Simulation summary

The (11-20) surface of TiCrSe2 in P-3m1 (5.4 Å film) was studied in DFT-LDA, where its workfunction equals 4.42 eV. Within DFT (r2SCAN), the (100) surface of CuSe2 in Pnnm (5.1 Å film) is found to have an electronic density of states near the Fermi level (within about 0.2 eV) of 0.600 states/eV per atom. Within DFT (PBEsol), a neutral Ge self-interstitial (Ge_i) in SnGeSi10 in Cm (periodic cell with 36 atoms) is found to have a calculated energy gap between occupied and unoccupied states of 0.000 eV. Within DFT-LDA, a (110) surface slab of BaTe (t ≈ 10 Å, outermost Ba atoms replaced with Ca) is found to have a conduction band minimum below the vacuum level of 3.36 eV. BiYSSe2 in R3m was studied in PET-OMat-S+D3(BJ) (machine-learned potential), where its lowest q = 0 optical phonon frequency ν_opt (minus sign if imaginary) equals 51.97 1/cm. Within DFT (PBEsol), the (11-20) surface of wurtzite Si0.5Ge0.5 in P63mc (3.9 Å thick hydrogen-passivated film) is found to have a conduction band minimum below the vacuum level of 2.61 eV. Within PET-OMAD-S (machine-learned potential), the (0 0 1) surface of AgAs2 in Pnnm (11.3 Å thin film) is found to have an E_surf of 0.65 J/m^2. The (1 0 0) surface of CuNi2 in I4/mmm (3.7 Å thin film) was studied in DFT (PBEsol), where its spin polarisation of the electronic states near the Fermi level equals -73.06 % and its largest local magnetic moment (spin contribution) equals 0.780 μB.